Computed values

r2SCAN meta-GGA run on low-density amorphous InGaZnO4 (5.24 g/cm³), In atom (bonded to 6 O; 3.51 Å from the defect) at interstitial H (charge +1; as a hydroxyl; nearest metals Ga at 2.3 Å, Zn at 2.6 Å, Zn at 2.8 Å, Ga at 3.3 Å and In at 3.5 Å) (remark: such values missed their lab check, which had only other elements; a learned potential made the glass) finished: ¹¹⁵In C_Q = 237 MHz, electric field gradient asymmetry parameter = 0.50